Formula; Symmetry; System; Method; Theoretical band gap [eV]; experiment
tetragonal Ca3Y intermetallic; P4/mmm; -; optB88-vdW; 0.00; -
monoclinic InGa5P2As4; Pm; +1.2% biaxial strain in the (001) plane; DFT-HSE06; 1.19; -
rhombohedral AgAl4 intermetallic; R-3m; -1.2% uniaxial strain along [1-100]; DFT-PBEsol; 0.00; -
trigonal calcium strontium tantalum oxide Ca3SrTa2O9; P-3m1; -; DFT-r2SCAN; 3.62; -
triclinic C19H14F6N2; P-1; at 0.5 GPa; DD-RSH-CAM; 4.51; -
tetragonal Sc5IrIn4 intermetallic; P4/mmm; -; MS0; 0.00; -
orthorhombic BeZnSeTe; Pmm2; -; r2SCAN+D3(BJ); 1.96; -
monoclinic silver gold antimonide Ag2AuSb4; C2/m; +1% biaxial strain in the (001) plane; HISS; 0.00; -
AgAuZnGeTe4; I-4; -; DFT-HSE06; 0.00; -
PbNb6Se16; Amm2; -; HISS; 0.00; -
monoclinic Te2SeSO8; Cm; +1% uniaxial strain along [010], other dimensions held; MN15; 5.95; -
Ba4SbTe2F; I4/mmm; -; DFT-HSE06; 1.09; -
orthorhombic Sn3Se2Te; Cmc2_1; -; DFT-HSE06; 0.54; -
monoclinic zinc mercury sulfide ZnHg2S3; Cc; -; DFT-HSE06; 1.19; -
UGa3; Pm-3m; -; DFT-HSE06; 0.00; band gap 0 eV (Cu3Au type, a metal, no gap)
ScSnN2; P4/mmm; -; DFT-HSE06; 0.00; -
orthorhombic C2Cl4N3P; Cmcm; at 0.5 GPa; LC-ωPBE; 10.92; -
CsNaVF2Br4; I-4m2; -; DFT-PBEsol; 0.49; -
ScNi2; Fd-3m; at 5 GPa; AM05; 0.00; -
monoclinic La3Cu2Cd4 intermetallic; C2/m; -; DFT-PBEsol; 0.00; -
monoclinic magnesium cadmium zinc selenide MgCdZn4Se6; Cm; on the lattice of MgCdZn4S6; mBJ; 3.24; -
monoclinic C2P4O4Se3; C2/c; -; rVV10; 0.61; -
rhombohedral InGa6N4As3; R3m; -; optB86b-vdW; 0.00; -
hexagonal Sc2Co3Al intermetallic; P6_3/mmc; -; DFT-HSE06; 0.00; -
monoclinic NbOBrI2; C2/m; -; DD-PBE0; 1.51; -
monoclinic vanadium rhenium sulfide V2ReS6; Cm; on the lattice of Ta2ReS6; r2SCAN+D3(BJ); 0.00; -
MnIn2SnO6; R3; +3% biaxial strain in the (10-10) plane, other dimensions held; r2SCAN-L; 0.00; -
monoclinic manganese osmium silicide MnOsSi2; P2_1; -; DFT-PBEsol; 0.00; -
trigonal CsRbMgFeH6; P3m1; -; DFT (LDA); 1.14; -
Sn3Si3N8; C2; +1% uniaxial strain along [001]; GW (G₀W₀@r2SCAN); 2.86; -
orthorhombic W6CoPtNi4 intermetallic; Amm2; -1.5% biaxial strain in the (100) plane; OFR2; 0.00; -
hexagonal niobium molybdenum nitride Nb3MoN4; P-6m2; +1.5% biaxial strain in the (0001) plane; DFT (LDA); 0.00; -